First-principles data

With r2SCAN+rVV10, we obtain for a surface Al atom (bonded to 3 N, and to Cl of the adsorbate; 1.8 Å below the adsorbate-free surface's top heavy atom; one of 2 alike) beside intact adsorbed SiH2Cl2 on AlN(0001) with 0.75 F per top-layer Al atom (surface concentration Γ = 1.00 nm⁻²) (remark: the slab has an unscreened polarization field; at best metastable, as a reacted form is lower; a bond of the surface opens) a shortest bond length Al-N of 1.85 Å, a longest bond length Al-N of 1.87 Å and a bond length Al-Cl (to the adsorbate) of 2.36 Å.